Calculated properties

Crystal, System, Method, Remark, Total spin population on the Si atoms [electrons], Total spin population on the V atoms [electrons]
Si, "substitutional vanadium, defect charge 0, total spin 1/2, point symmetry close to D2d", PBEsol on HSE06 geometries, the ground state is unsure; not a gapped ground state in this method; sensitive to the k-mesh, -0.48, 1.49